First-principles data

DFT-r2SCAN gives PZT 50/50 (R3m) a bulk modulus of 130 GPa. As measured, PbZr0.5Ti0.5O3 (alloy) has a bulk modulus of 76 GPa (ceramic, sample possibly porous). r2SCAN+rVV10 gives Al3AgAs2Te2 (P-4m2) a bulk modulus of 62 GPa. DFT-r2SCAN predicts that MoV3C4 (P63/mmc) has a bulk modulus of 323 GPa. r2SCAN+rVV10 predicts that PbCaSe2 (R-3m) has a bulk modulus of 54 GPa. r2SCAN+rVV10 predicts that hexagonal manganese telluride has a bulk modulus of 56 GPa. As measured, it has a bulk modulus of 54 GPa. DFT-r2SCAN gives Sm3O7As (P21/c) a bulk modulus of 118 GPa. DFT-PBEsol predicts that InMoN2 (P3m1) has a bulk modulus of 157 GPa. DFT-r2SCAN gives BaRu4B4 (P42/n) a bulk modulus of 209 GPa. DFT-r2SCAN predicts that GaZnDy (P63mc) has a bulk modulus of 83 GPa. DFT-r2SCAN predicts that Co6FeSi3 (P21/m) has a bulk modulus of 235 GPa. DFT-r2SCAN gives TiLaN2 (Pmmn) a bulk modulus of 170 GPa. DFT-r2SCAN gives Ga3Mg7 (P63mc) a bulk modulus of 44 GPa. DFT-r2SCAN predicts that Re3ON (R-3m) has a bulk modulus of 133 GPa. r2SCAN+rVV10 gives GaAuTe2 (P42/mbc) a bulk modulus of 33 GPa. DFT-r2SCAN predicts that lanthanum dodecaboride (Fm-3m) has a bulk modulus of 157 GPa. DFT-r2SCAN predicts that Ba2Si3O8 (P21) has a bulk modulus of 63 GPa. r2SCAN+U predicts that aluminum vanadate (Cmm2) has a bulk modulus of 208 GPa. DFT-r2SCAN gives SnPd3O8 (P21/c) a bulk modulus of 198 GPa. DFT-PBEsol predicts that V3CuO8 (P-1) has a bulk modulus of 65 GPa. r2SCAN+rVV10 gives smithite (AgAsS2) (C2/c) a bulk modulus of 37 GPa. r2SCAN+rVV10 predicts that NaC4 (Immm) has a bulk modulus of 72 GPa. DFT-r2SCAN predicts that L12 Fe3Ga (Pm-3m) has a bulk modulus of 173 GPa. DFT-r2SCAN gives ZrCa4N3 (P21/m) a bulk modulus of 59 GPa. DFT-r2SCAN gives MgRuSn4 (I4/mcm) a bulk modulus of 85 GPa. r2SCAN+rVV10 predicts that L21 AlTaNi2 has a bulk modulus of 216 GPa. DFT-r2SCAN predicts that MgPd3O7 (R-3) has a bulk modulus of 96 GPa. r2SCAN+rVV10 gives germanium disulfide (P42/nmc) a bulk modulus of 35 GPa. Experiment gives GeS2 (amorphous) a bulk modulus of 13.5 GPa. DFT-r2SCAN gives Sc6TeO12 (R-3) a bulk modulus of 113 GPa. r2SCAN+rVV10 gives YB (R-3m) a bulk modulus of 84 GPa. DFT-r2SCAN predicts that AlSiCN (R3m) has a bulk modulus of 217 GPa. r2SCAN+U predicts that Ca3Zn2V3O12 (I41/acd) has a bulk modulus of 122 GPa. r2SCAN+U gives BiMnSnO5 (Pbam) a bulk modulus of 108 GPa.